compound; space group; case; theory; remark; result
La2MgO2Se2; Ibam, No. 72; -; a fit to the RPA's screening (on r²SCAN's bands); -; inverse range of the screening 1.26 Å⁻¹
HgP; C2/m, No. 12; -; r²SCAN+rVV10; -; formation energy 0.08 eV/atom
Mg2TiRh3; P-3m1, No. 164; -; r2SCAN; -; "shear modulus 77 GPa; Young's modulus 199 GPa"
Sr2CrMoO6; I4/m, No. 87; point defect V(O)⁰, O-rich; r2SCAN; -; formation energy 5.51 eV
InSbSe; Pm, No. 6; -; r²SCAN+rVV10; -; "density 5.22 g/cm³; energy above competing phases 28 meV/atom; cohesive energy 3.11 eV/atom"
RbZnAs; P-6m2, No. 187; -; r²SCAN+rVV10; -; "shear modulus 25 GPa; Young's modulus 62 GPa"
Er6Cu16Al7; Fm-3m, No. 225; -; r2SCAN; -; volume 15.5 Å³/atom
LuRuO4; P21/c, No. 14; -; r²SCAN (on a learned potential's structures, which DFT didn't relax again where its forces were small, with any size correction from that potential's own relaxations); here with no correction for the supercell's size; migration barrier for O by vacancies in all three directions 1.86 eV
Cu4ZrTe4; I-42m, No. 121; -; r²SCANh; -; magnetic moment 0.00 μB/atom
LaGeS3; P21/c, No. 14; start: r²SCAN; GW (G0W0 from r²SCAN); -; theoretical band gap 3.53 eV
Sc3ZrN4; Cmmm, No. 65; -; r2SCAN; -; surface energy of the lowest termination of the easiest face at the N-rich limit 1.43 J/m²
MnCoGa; I4mm; (110) surface; RPBE; -; "adsorption energy of H by RPBE -0.30 eV; adsorption energy of CH3 by RPBE 1.05 eV; adsorption energy of H less that of CH3 by RPBE -1.35 eV"
ScCoAl; Amm2, No. 38; -; r2SCAN; -; "elongation of the equilibrium shape 1.07; flatness of the equilibrium shape 1; mean surface energy of the equilibrium shape 1.724 J/m²; formation energy of a 5 nm particle -0.232 eV per atom; sphericity of the equilibrium shape 0.96"
(110)-oriented Ni3Zn surface; I4/mmm, No. 139; -; r2SCAN; -; surface energy 2.16 J/m2
(111)-oriented Ag26CrF27 surface; Fm-3m, No. 225; -; r2SCAN; perhaps lowered by a distortion; surface energy 0.48 J/m2
K3Nb2S11; C2/c; -; r²SCAN+rVV10; -; "density 2.63 g/cm³; energy above competing phases 3 meV/atom; cohesive energy 4.13 eV/atom"